Simulation summary

With r2SCAN meta-GGA, we obtain for the (0001) Mo<sub>2</sub>Ta<sub>5</sub>Pd<sub>2</sub>N<sub>6</sub> surface (No. 194) a ΔE<sub>ads</sub> of undissociated H<sub>2</sub> at the r²SCAN level of -0.27 eV.
Calculations on the (110) MoTaO<sub>4</sub> surface (No. 113) with r2SCAN meta-GGA yield a ΔE<sub>ads</sub> of undissociated H<sub>2</sub> at the r²SCAN level of -0.42 eV.